Simulation summary

r2SCAN+rVV10 predicts that C18H17FO2S (space group P-1, no. 2) has a distance to the next valence band of 0.01 eV.
DFT (r2SCAN) gives tetragonal palladium sulfide a distance to the next valence band of 0.00 eV.
r2SCAN+rVV10 gives ScCuTe2 (space group C2/m, no. 12) a distance to the next valence band of 0.02 eV.
r2SCAN+rVV10 predicts that ThCs2Cl8 (space group C2/m, no. 12) has a distance to the next valence band of 0.12 eV.
DFT (r2SCAN) gives Al4GaAgS8 (space group P-42m, no. 111) a distance to the next valence band of 0.00 eV.
r2SCAN+rVV10 predicts that C10H2N4O8Pb3 (space group C2/c) has a distance to the next valence band of 0.00 eV.
r2SCAN+rVV10 predicts that C10H8FNO4 (space group P-1) has a distance to the next valence band of 0.17 eV.
r2SCAN+rVV10 gives AlCd2AgSe4 (space group I-42m, no. 121) a distance to the next valence band of 0.11 eV.
DFT (r2SCAN) gives K3Al4P2O8F9 (space group P21/m, no. 11) a distance to the next valence band of 0.00 eV.
r2SCAN+rVV10 predicts that Zn2CaNa2Se4 (space group C2/m, no. 12) has a distance to the next valence band of 0.10 eV.
DFT (r2SCAN) predicts that InPt2Zr2Sb (space group I-42d, no. 122) has a distance to the next valence band of 0.00 eV.
DFT (r2SCAN) gives Bi2LaIO8 (space group Cmmm, no. 65) a distance to the next valence band of 0.98 eV.
DFT (r2SCAN) gives copper antimony disulfide (CuSbS2) (space group C2/c, no. 15) a distance to the next valence band of 0.01 eV.
DFT (r2SCAN) predicts that Ga4La2O9 (space group Pbam, no. 55) has a distance to the next valence band of 0.00 eV.
r2SCAN+rVV10 predicts that AsI3 (space group P-31m) has a distance to the next valence band of 0.00 eV.
r2SCAN+rVV10 gives C7H8N2OS2 (space group P-1) a distance to the next valence band of 0.04 eV.